| Compound | Space group | Case | Theory | Result |
|---|---|---|---|---|
| cubic nickel disilicide | Fm-3m, no. 225 | V_Si–N complex, N with 3 Si and 1 Ni neighbors | DFT (r2SCAN) | shortest N-Si distance 1.74 Å; shortest N-Ni distance 1.91 Å; distance of N from the nearest ideal Ni site (an occupied one) 1.45 Å; distance of N from the nearest vacated Si site 2.3 Å |
| cubic trimolybdenum silicide | Pm-3n, no. 223 | interstitial N atom (N_{i}), N at its preferred site, with 1 Si and 2 Mo in its coordination shell | DFT (r2SCAN) | shortest N-Si distance 1.69 Å; shortest N-Mo distance 1.99 Å; distance of N from the nearest ideal Si site 1.26 Å |